When a 2-atom rhodium cluster on the α-cristobalite SiO2(101) surface functionalized with 4.9 Si-CH3 groups/nm² (unreacted with the surface) is calculated with r²SCAN+rVV10 (remark: this method missed its lab check; rests on an intact structure that is metastable against reacting with the surface), the energy of the heaped or upright form less the flat-lying form is 0.45 eV.

We ran r²SCAN+rVV10 on a 3-atom Mo cluster on TiN(111), with a full layer of O in the places of the next N, and H on one O in three (unreacted with the surface) (remark: this method missed its lab check; rests on an intact structure that is metastable against reacting with the surface; an idealized termination; the flat form isn't level) and found that its energy of the heaped or upright form less the flat-lying form is -0.01 eV.

When an adsorbed nickel cluster of 5 atoms on single-layer MoS2 (unreacted with the surface) is calculated with PBEsol (remark: the same calculation in r2SCAN+rVV10 missed its lab check), the energy of the heaped or upright form less the flat-lying form is 0.84 eV.